Simulation summary

[r2SCAN+rVV10] MgTeMoO6 (space group P21212), sheet, 2 layers: energy of cleavage = 0.53 J m-2
[MACE-MPA-0 (machine-learned potential)] CdIn5Al6N12 (space group Pmm2), far pair: defect pairing energy (negative when pairing is favourable) = 0.296 eV
[OFR2] Fr2AgF6 (space group Fm-3m) (remark: doubtful: a missing or small moment may come from starting with too little spin, or none): near-Fermi-level density of states (DOS, window half-width ≈ 0.4 eV) = 0.611 states/eV per atom
[GGA-PBEsol] BaPtGa (space group P4/nmm), (100) surface, 6.9 Å film: surface energy σ = 0.71 J m-2
[HISS] (110)-oriented Sr2CaBN3 surface (space group P4/mmm), 5.2 Å thick film: computed lowest direct band-gap energy E_dir = 2.102 eV
[r²SCAN] TiRu2IrCo4 (space group C2/m), Zn on the Co site (Zn_Co) (site 1 of 3), 1-in-16 replacement: spin polarization P close to the Fermi level = -28.98 %, maximum atom-resolved spin moment = 1.839 Bohr magnetons
[GGA-PBEsol] (101)-oriented MnGe2 surface (space group I4/mcm), 13.2 Å thick film: work function Φ = 4.58 eV
[r2SCAN+rVV10] Co2NiAgAl4 (space group Cmmm), neutral Ag-on-Al antisite, 32-atom cell: near-Fermi-level density of states (DOS, window half-width ≈ 0.4 eV) = 0.433 states/eV per atom
[r2SCAN+D3(BJ)] Hg4S3Se (space group Pmn21): computed band-gap energy = 0.00 eV
[HSE] Pb3SnSe4, (110)-oriented film, approx. thickness: 12 Å, orientation: {100} (parent cubic basis), substitution: Zn for outermost Sn: computed lowest direct band-gap energy E_dir = 1.072 eV
[MACE-MPA-0 (machine-learned potential)] (001)-oriented ScPd4Au5 surface (space group P-1), 6.1 Å thick film: surface energy σ = 1.11 J m-2
[DD-PBE0] Mg4Zn3O7 (space group R3): computed width of the largest electronic gap close to EF = 5.121 eV, computed E_gap (HOMO-LUMO) = 5.121 eV